Computed values

formula & case & theory & remark & result \\
\hline
vacant Si site near the boundary between SiO2 and a Si(111) substrate & 7.8 Å on the Si side of interface 2, site bonded to 4 Si atoms & r²SCAN & one site in one model; a nearby site is lower; a lower state of another sort isn't counted; the same calculation in HSE06 missed its lab check & U_eff (q = +1) 0.17 eV; U_eff (q = 0) 0.68 eV; U_eff (q = -1) 0.18 eV; U_eff (q = -2) 0.66 eV \\
the reaction Rh(MeCp)* + H* → Rh* + MeCpH* on Rh(100) & MeCpH: 1-methylcyclopentadiene & r2SCAN+rVV10//rev-vdW-DF2 & the same calculation in rev-vdW-DF2 missed its lab check; a ligand is bound by another atom than usual; an adsorbate's ring lies on the surface, and has nearly left its metal; the saddle is only one stage's, and another may be higher; the barrier may be far too high, as the path may not begin at the reactant's lowest pose; DFT didn't follow the whole path & E_act vs. separately adsorbed reactants 1.56 eV \\